## PtSnSe₄ (P2/m)
r2SCAN+rVV10 results
single-crystal elastic constant C11: 141 GPa
single-crystal elastic constant C12: 36.8 GPa
single-crystal elastic constant C13: 20.7 GPa
single-crystal elastic constant C22: 143 GPa
single-crystal elastic constant C23: 20.6 GPa
single-crystal elastic constant C33: 27.8 GPa

## KNH₂SO₃ (potassium amidosulfate) (Pbcm)
r²SCAN results
single-crystal elastic constant C11: 42.1 GPa
single-crystal elastic constant C12: 12.0 GPa
single-crystal elastic constant C13: 20.6 GPa
single-crystal elastic constant C22: 46.8 GPa
single-crystal elastic constant C23: 13.4 GPa
single-crystal elastic constant C33: 50.5 GPa

## SrPtSn (Pnma)
r²SCAN results
single-crystal elastic constant C44: 44.0 GPa
single-crystal elastic constant C55: 26.4 GPa
single-crystal elastic constant C66: 24.9 GPa

## low-temperature orthorhombic La₂NiO₄
r2SCAN+U results
single-crystal elastic constant C44: 71.3 GPa
single-crystal elastic constant C55: 101 GPa
single-crystal elastic constant C66: 69.6 GPa

## Ta2Mn2Ir2GaAl (P-4m2)
r²SCAN results
single-crystal elastic constant C11: 438 GPa
single-crystal elastic constant C12: 149 GPa
single-crystal elastic constant C13: 174 GPa
single-crystal elastic constant C33: 414 GPa
single-crystal elastic constant C44: 145 GPa
single-crystal elastic constant C66: 120 GPa

## HfZrTiZn (P4mm)
r²SCAN results
single-crystal elastic constant C11: 173 GPa
single-crystal elastic constant C12: 59.4 GPa
single-crystal elastic constant C13: 91.0 GPa
single-crystal elastic constant C33: 137 GPa
single-crystal elastic constant C44: 83.0 GPa
single-crystal elastic constant C66: 47.1 GPa

## BaIn₂Te₂Se₂ (Cccm)
r2SCAN+rVV10 results
single-crystal elastic constant C11: 69.5 GPa
single-crystal elastic constant C12: 16.4 GPa
single-crystal elastic constant C13: 16.9 GPa
single-crystal elastic constant C22: 43.4 GPa
single-crystal elastic constant C23: 13.7 GPa
single-crystal elastic constant C33: 45.0 GPa

## Y4Ni2Ag5 (P2/m)
r²SCAN results
single-crystal elastic constant C46: 1.5 GPa

## LaCoF₇ (P2₁/c)
r2SCAN+U results
single-crystal elastic constant C11: 102 GPa
single-crystal elastic constant C12: 29.9 GPa
single-crystal elastic constant C13: 47.4 GPa
single-crystal elastic constant C22: 40.6 GPa
single-crystal elastic constant C23: 31.6 GPa
single-crystal elastic constant C33: 81.4 GPa

## La2IrPt3Al4 (P-4m2)
r²SCAN results
single-crystal elastic constant C11: 170 GPa
single-crystal elastic constant C12: 122 GPa
single-crystal elastic constant C13: 104 GPa
single-crystal elastic constant C33: 172 GPa
single-crystal elastic constant C44: 51.7 GPa
single-crystal elastic constant C66: 34.4 GPa

## Sr2GeSe2S2 (Ama2)
r2SCAN+rVV10 results
single-crystal elastic constant C44: 21.8 GPa
single-crystal elastic constant C55: 24.5 GPa
single-crystal elastic constant C66: 21.4 GPa

## YRuGa₅ (P4/mmm)
r²SCAN results
single-crystal elastic constant C11: 185 GPa
single-crystal elastic constant C12: 32.1 GPa
single-crystal elastic constant C13: 68.4 GPa
single-crystal elastic constant C33: 168 GPa
single-crystal elastic constant C44: 63.0 GPa
single-crystal elastic constant C66: 39.0 GPa

## TmMoO₄Br (P1̄)
r²SCAN results
single-crystal elastic constant C24: 4.5 GPa
single-crystal elastic constant C25: -2.8 GPa
single-crystal elastic constant C26: 2.3 GPa
single-crystal elastic constant C34: 3.7 GPa
single-crystal elastic constant C35: 3.5 GPa
single-crystal elastic constant C36: 1.4 GPa

## Ta₂PdSe₄S₂ (C2/m)
r2SCAN+rVV10 results
single-crystal elastic constant C46: -2.5 GPa

## TiTa₄Mo (C2/m)
r²SCAN results
single-crystal elastic constant C44: 57.2 GPa
single-crystal elastic constant C55: 67.6 GPa
single-crystal elastic constant C66: 69.6 GPa
single-crystal elastic constant C15: -0.7 GPa
single-crystal elastic constant C25: -1.6 GPa
single-crystal elastic constant C35: 15.8 GPa

## Y₂PdGe (P2₁/m)
r²SCAN results
single-crystal elastic constant C46: 1.3 GPa

## SrPdS₂ (Cmcm)
r²SCAN results
remark: elastically unstable
single-crystal elastic constant C11: 96.6 GPa
single-crystal elastic constant C12: 35.0 GPa
single-crystal elastic constant C13: 14.8 GPa
single-crystal elastic constant C22: 93.1 GPa
single-crystal elastic constant C23: 30.5 GPa
single-crystal elastic constant C33: 75.1 GPa

## Ca11Al14O32 (C2)
r²SCAN results
single-crystal elastic constant C46: 2.1 GPa

## Sr5Si2N6 (C2/m)
r²SCAN results
single-crystal elastic constant C44: 34.6 GPa
single-crystal elastic constant C55: 54.2 GPa
single-crystal elastic constant C66: 20.2 GPa
single-crystal elastic constant C15: -3.9 GPa
single-crystal elastic constant C25: -25.9 GPa
single-crystal elastic constant C35: 8.1 GPa

## C₇H₄N₂O₂Se (P2₁)
r2SCAN+rVV10 results
single-crystal elastic constant C11: 15.8 GPa
single-crystal elastic constant C12: 11.1 GPa
single-crystal elastic constant C13: 7.8 GPa
single-crystal elastic constant C22: 26.8 GPa
single-crystal elastic constant C23: 9.6 GPa
single-crystal elastic constant C33: 33.3 GPa

## C4H14Br4N2Pd (P21/c)
r2SCAN+rVV10 results
single-crystal elastic constant C46: -2.2 GPa

## tavorite lithium cobalt fluorosulfate
r2SCAN+U results
single-crystal elastic constant C11: 137 GPa
single-crystal elastic constant C12: 53.5 GPa
single-crystal elastic constant C13: 40.3 GPa
single-crystal elastic constant C22: 121 GPa
single-crystal elastic constant C23: 46.3 GPa
single-crystal elastic constant C33: 88.2 GPa

## WPt2Si3 (Pmc21)
r²SCAN results
single-crystal elastic constant C11: 338 GPa
single-crystal elastic constant C12: 168 GPa
single-crystal elastic constant C13: 145 GPa
single-crystal elastic constant C22: 371 GPa
single-crystal elastic constant C23: 108 GPa
single-crystal elastic constant C33: 387 GPa

## C₁₄H₁₄Mn₂N₂O₁₆P₂ (P1̄)
r2SCAN+rVV10 results
single-crystal elastic constant C44: 11.1 GPa
single-crystal elastic constant C55: 26.4 GPa
single-crystal elastic constant C66: 26.9 GPa
single-crystal elastic constant C14: -12.1 GPa
single-crystal elastic constant C15: -18.4 GPa
single-crystal elastic constant C16: 21.2 GPa